Simulation summary

When WZnAl$_2$ [I-4m2, #119] (at 15 GPa) is calculated with HISS, the lowest optical phonon frequency at Γ (imaginary shown as negative) is 165.5 1/cm.
When cuprite Cu$_2$O (+4.5% shear strain between [110] and [001]) is calculated with hybrid DFT (HSE06), the lowest optical phonon frequency at Γ (imaginary shown as negative) is 90.16 1/cm.